Simulation summary

At the r2SCAN shifted to the HSE06 gap level, Pb2(SeO4)F2 (space group C2/c) shows a direct absorption edge (α = 1 μm⁻¹) of 5.14 eV, a computed absorption edge offset above Eg of 0.48 eV, a direct absorption edge (α = 10 μm⁻¹) of 5.54 eV, a direct optical absorption coefficient α at λ = 589 nm of 0.00 per μm and a theoretical maximum power conversion efficiency of a 0.5 μm thick solar cell from direct absorption of 0.0 %.

At the r2SCAN+rVV10 level, Cs₂Hg₃Se₄ (space group Ibam) shows an electron occupation of the 5p subshell per cesium atom of 6.0, an occupied Cs 5p band center relative to the valence band maximum of -8.14 eV, an electron occupation of the 5d subshell per mercury atom of 9.9, an occupied Hg 5d band center relative to the valence band maximum of -6.28 eV, an electron occupation of the 4p subshell per selenium atom of 5.0 and an occupied Se 4p band center relative to the valence band maximum of -1.59 eV.

According to r2SCAN, Ca2TiO4 (space group Pnma) has a splitting of the top two valence bands of 0.00 eV.

At the r2SCAN+rVV10 level, RbCuGa₂Br₈ (space group P3̄) shows a magnitude of the Cu quadrupole coupling constant of 3.27 MHz, a highest NQR transition frequency for Cu of 1.64 MHz, an EFG tensor eigenvalue Vzz for Ga of -0.38 ×10²¹ V/m², a η of the EFG at Ga of 0.00, a magnitude of the Ga quadrupole coupling constant of 1.58 MHz and a highest NQR transition frequency for Ga of 0.792 MHz.

According to r2SCAN, LaYRu2Ga2 (space group P-3m1) has an electron occupation of the 5d subshell per lanthanum atom of 2.0, a centre of gravity of the occupied La 5d states with respect to the Fermi energy of -2.18 eV, an electron occupation of the 4f subshell per lanthanum atom of 0.2, a centre of gravity of the occupied La 4f states with respect to the Fermi energy of -1.36 eV, an electron occupation of the 4d subshell per yttrium atom of 1.9 and a centre of gravity of the occupied Y 4d states with respect to the Fermi energy of -2.47 eV.

At the r2SCAN shifted to the HSE06 gap level, Ir3Si5 (space group P21/c) shows a refractive index at 589 nm in a direction 13° from the a axis of 4.86, a refractive index for 589 nm light polarised parallel to the b-axis of 5.07 and a refractive index at 13° from [001] at a wavelength of 589 nm of 5.27. In experiments on Ir3Si5 (P21/c), the refractive index is 3.58 (at 590.4 nm, polycrystalline film, spectroscopic ellipsometry).

At the r2SCAN level, Y₇PtS₅ (space group Cmcm) (remark: metallic, and in good metals electrons carry most of the heat) shows a B/G of 1.90, a longitudinal elastic wave velocity (vl) of 5.24 km/s, a transverse elastic wave velocity vt of 2.92 km/s, a mean sound velocity vm of 3.25 km/s, a ΘD of 342 K and a κ_min of 0.77 W/mK.

At the r2SCAN level, AgCrZrS₄ (space group P2/m) shows an EFG tensor eigenvalue Vzz for Ag of -3.10 ×10²¹ V/m², a η of the EFG at Ag of 0.09, an EFG tensor eigenvalue Vzz for Cr of 1.12 ×10²¹ V/m², a η of the EFG at Cr of 0.60, a magnitude of the Cr quadrupole coupling constant of 4.07 MHz and a highest NQR transition frequency for Cr of 2.15 MHz.

At the r2SCAN level, MgTiIrCu (space group F4̄3m) shows an imaginary part of the dielectric constant due to interband transitions at 3 eV of 18 and an imaginary part of the dielectric constant due to interband transitions at 5 eV of 9.6.

At the r2SCAN+rVV10 level, Rb2CdBr3Cl (space group Immm) shows a hull distance of 17 meV atom⁻¹, a crystal binding energy relative to isolated atoms of 2.94 eV per atom and a ρ_calc of 3.88 g/cc.

At the r2SCAN level, ScPdGa (space group Pnma) shows a CIELAB lightness of 75, an a* coordinate in CIELAB color space of 2, a b* (CIELAB color) of 4 and a C* (CIELAB color) of 4.

According to r2SCAN, Zr₂MnPt (space group P4/mmm) has a volume of 18.6 Å^3/atom.